Calculated properties

r²SCAN+U predicts that rhombohedral Bi1 Fe2 Mg1 O6 (space group R3, No. 146) has a ρλ along the worst axis of 198 ×10⁻¹⁶ Ω m² and a current spin polarization of -51 %. r²SCAN+U+rVV10 shifted to the HSE06 gap gives triclinic Cr3 H9 O15 S2 (space group P1, No. 1) a photon energy at which the direct absorption coefficient reaches 1 μm⁻¹ of 5.24 eV, a calculated absorption edge offset above Eg of 0.39 eV, a photon energy at which the direct absorption coefficient reaches 10 μm⁻¹ of 6.14 eV, a direct optical absorption coefficient α at λ = 589 nm of 0.00 per μm and a photovoltaic efficiency limit of a 0.5 μm film from direct optical transitions of 0.0 %. r²SCAN+rVV10 gives monoclinic C9H18S2Te (space group P21, No. 4) a bulk-to-shear modulus ratio of 2.40, a longitudinal sound velocity of 3.22 km/s, a speed of sound (transverse waves) of 1.66 km/s, an average sound velocity of 1.86 km/s, a TD of 262 K and a κ_min of 0.81 W/mK. DFT (r2SCAN) predicts that monoclinic K2 O7 P2 Sn1 (space group P21/c, No. 14) has an electron effective mass of 2.00 m_0.